amorphous InGaZnO4, Ga atom (bonded to 5 O and 1 H; to 5 O without the defect; 1.83 Å from the defect) at interstitial H (charge -1; as H on metal; nearest metals Zn at 1.6 Å, Ga at 1.8 Å, Ga at 2.7 Å, In at 3.1 Å and Ga at 3.3 Å); HSE06 on r2SCAN geometries (remark: such values missed their lab check; a learned potential made the glass; usually not the lowest form at this charge); gallium-71 quadrupolar coupling C_Q: -11.9 MHz